W3ReS2Se6 [P3m1]
functional: rev-vdW-DF2
formation energy: -0.5 eV per atom

TaNb₃As₂N₂ [Pmm2, orthorhombic]
functional: r²SCAN
density of states within about 0.2 eV of the Fermi level: 0.135 states/eV per atom

Ga₂SeTe₂, isolated sheet, on the lattice of Sc2SeTe2
functional: PBE
work function: 5.3 eV

AlB₃N₃P [Cm, monoclinic]
functional: PBE+D3(BJ)
calculated band gap: 0.0 eV